Calculated properties

According to r2SCAN, La3BiSn4O14 in R-3m has a stiffness matrix element C11 of 282 GPa, a stiffness matrix element C12 of 117 GPa, a stiffness matrix element C13 of 116 GPa, a stiffness matrix element C33 of 297 GPa, a stiffness matrix element C44 of 82.4 GPa and a stiffness matrix element C14 of 3.1 GPa. At the r2SCAN+rVV10 level, Gd5Bi3 in P63/mcm shows a stiffness matrix element C11 of 113 GPa, a stiffness matrix element C12 of 49.6 GPa, a stiffness matrix element C13 of 25.6 GPa, a stiffness matrix element C33 of 114 GPa and a stiffness matrix element C44 of 22.3 GPa.